Computed values

tetragonal GdCo2B2 [I4/mmm]
functional: DFT-PBEsol
mean atomic volume: 11.7 Å³/atom

orthorhombic In8Ge2Sb4SeS [Amm2]
functional: PET-OMat-S (machine-learned potential)
mean atomic volume: 33.3 Å³/atom

HfTi3Co2Au2 [Cm]
functional: DFT-PBEsol
mean atomic volume: 15.4 Å³/atom

orthorhombic Cs2AcYTe4 [Imm2]
functional: DFT-PBEsol
mean atomic volume: 41.1 Å³/atom